Simulation summary

* chalcopyrite zinc silicon arsenide (#122), Te substituting for As (Te_As), on 1 of 16 sublattice sites: SOGGA substitutional energy 1.15 eV
* HfNb3O6 (R-3), As substituting for O (3-fold site), 1 in 24: SevenNet-0+D3(BJ) (machine-learned potential) substitutional energy 5.81 eV
* Hf-Pd compound Hf4Pd (#139), Mo substituting for Hf (Mo_Hf) (13-fold site), on 1 of 20 sublattice sites: DFT (PBEsol) substitutional energy 1.09 eV
* Y2RuFeSi2 (P-4m2), Ge substituting for Si, 1 in 8: r2SCAN meta-GGA substitutional energy 0.34 eV
* beta′-molybdenum trioxide, Mg substituting for Mo (Mg_Mo) (site 1 of 2), on 1 of 8 sublattice sites: DFT (PBEsol) (remark: doubtful: the cell isn't fully relaxed) substitutional energy 7.31 eV
* Cd4Hg3Te7 (cadmium mercury telluride) (#5), Zn substituting for Cd (Zn_Cd) (site 3 of 4), on 1 of 8 sublattice sites: HSE06 hybrid DFT (remark: doubtful: it includes the strain energy of another functional's geometry) substitutional energy 0.03 eV
* GeBi2Te4 (R-3m), P substituting for Bi, 1 in 8: r²SCAN+rVV10 substitutional energy 1.25 eV
* C3 N6 Sc2 (#167), Ge substituting for C (Ge_C), on 1 of 12 sublattice sites: SevenNet-l3i5+D3(BJ) (machine-learned potential) substitutional energy 2.50 eV
* KYSiS4 (P21), Zr substituting for Y, 1 in 4: DFT-LDA (remark: doubtful: it includes the strain energy of another functional's geometry) substitutional energy 2.18 eV
* Cd4S3Se (C2/m), Br substituting for S (site 2 of 2), 1 in 12: MS1 (remark: doubtful: it includes the strain energy of another functional's geometry) substitutional energy -0.29 eV
* MgV4AlC2 (P-6m2), Tl substituting for Al, 1 in 4: HSE06 hybrid DFT substitutional energy 1.50 eV
* Pt2 S5 Se3 Sn2 (#6), P substituting for S (P_S) (site 2 of 5), on 1 of 10 sublattice sites: MACE-MPA-0+D3(BJ) (machine-learned potential) substitutional energy 1.23 eV
* Sc-Pd-In compound Sc3Pd2In4 (#143), Lu substituting for Sc (Lu_Sc), on 1 of 9 sublattice sites: PET-OMat-S (machine-learned potential) substitutional energy -0.10 eV
* Mo2CrRuN4 (molybdenum chromium ruthenium nitride) (#164), O substituting for N (O_N) (next to 3 Mo and 3 Ru), on 1 of 16 sublattice sites: HSE06 hybrid DFT substitutional energy -5.44 eV
* In2GaAl2As5 (indium gallium aluminum arsenide) (#119), Hg substituting for Al (Hg_Al), on 1 of 6 sublattice sites: r2SCAN meta-GGA substitutional energy 2.14 eV
* Ag-Al compound Ag5Al2 (#2), In substituting for Al (In_Al), on 1 of 8 sublattice sites: DFT (PBEsol) substitutional energy 0.26 eV
* S3 Se1 Sn1 Ti1 (#44), Te substituting for Se (Te_Se), on 1 of 6 sublattice sites: DFT (PBEsol) substitutional energy 0.30 eV
* Co23B6 (Fm-3m), As substituting for Co (next to 3 B), 1 in 23: r²SCAN+rVV10 (remark: doubtful: it includes the strain energy of another functional's geometry) substitutional energy 1.72 eV
* TaCrB4 (tantalum chromium boride) (#191), Cu substituting for Cr (Cu_Cr), on 1 of 4 sublattice sites: HSE06 hybrid DFT (remark: doubtful) substitutional energy 1.95 eV
* YAuAl (Pnma), Pt substituting for Au, 1 in 8: DFT (PBEsol) substitutional energy -0.89 eV
* TaIr2Cu (P4/mmm), Mo substituting for Ta, 1 in 8: PET-MAD-S 1.6 (machine-learned potential) substitutional energy 1.94 eV
* 4H-tin disulfide (#186), Pt substituting for Sn (Pt_Sn), on 1 of 8 sublattice sites: MS-PBEl (remark: doubtful: it includes the strain energy of another functional's geometry) substitutional energy -0.02 eV
* Nb3S4 (P63/m), K substituting for Nb, 1 in 12: HSE06 hybrid DFT substitutional energy 2.97 eV
* MAX-phase Cr2GaN, Ni substituting for Cr (Ni_Cr), on 1 of 16 sublattice sites: DFT (PBEsol) (remark: doubtful: the cells may be in different spin or electronic states, so their differences needn't come from the stated change) substitutional energy 0.19 eV
* MgCd3Hg2S6 (magnesium cadmium mercury sulfide) (#8), Al substituting for Hg (Al_Hg) (site 1 of 2), on 1 of 6 sublattice sites: r²SCAN+rVV10 (remark: doubtful: it includes the strain energy of another functional's geometry) substitutional energy -1.61 eV
* CaCuO2 (calcium copper oxide) (#123), F substituting for O (F_O), on 1 of 16 sublattice sites: BEEF-vdW (remark: doubtful: it includes the strain energy of another functional's geometry) substitutional energy -1.54 eV
* InGa5As3Sb3 (P1), Zn substituting for Ga (site 4 of 5), 1 in 20: MACE-MPA-0+D3(BJ) (machine-learned potential) substitutional energy 0.15 eV
* MoAl5 (P6322), Na substituting for Al (site 1 of 3), 1 in 40: PET-OMat-S (machine-learned potential) substitutional energy 2.11 eV
* ZnGa2S4 (P-42m), As substituting for S, 1 in 16: SevenNet-l3i5+D3(BJ) (machine-learned potential) substitutional energy 1.68 eV
* B-type scandium oxide, Ru substituting for Sc (Ru_Sc) (site 2 of 3), on 1 of 12 sublattice sites: HSE06 hybrid DFT substitutional energy 8.00 eV
* MgHg4Te5 (Cm), Br substituting for Te (site 5 of 5), 1 in 15: DFT (PBEsol) (remark: doubtful) substitutional energy -0.46 eV
* Mn-Al compound Mn2Al (#139), Re substituting for Mn (Re_Mn), on 1 of 18 sublattice sites: SCAN+rVV10 (remark: doubtful: it includes the strain energy of another functional's geometry) substitutional energy -0.23 eV